DFT results

a-HfO₂ with a surface OH coverage of 6.7 per nm², reaction O-H* + HfCl4 → O-HfCl3* + HCl at a full inhibitor layer of FC6H4NH2 (bound by FC6H4NH2 + OH* → C6H5NF* + H2O; 3.3 per nm²), less one molecule per cell,, A = 1.19 nm², P = 10 Pa; transition-state theory on rev-vdW-DF2//r²SCAN+rVV10 (remark: not checked against measurements; one patch of a glass that a learned potential made; with estimated vibrations); common logarithm of the net per-site reaction rate in s⁻¹ at 150 °C, competition from other reactions ignored: -5.9; common logarithm of the net per-site reaction rate in s⁻¹ at 250 °C, competition from other reactions ignored: -2.3; common logarithm of the net per-site reaction rate in s⁻¹ at 350 °C, competition from other reactions ignored: 0.2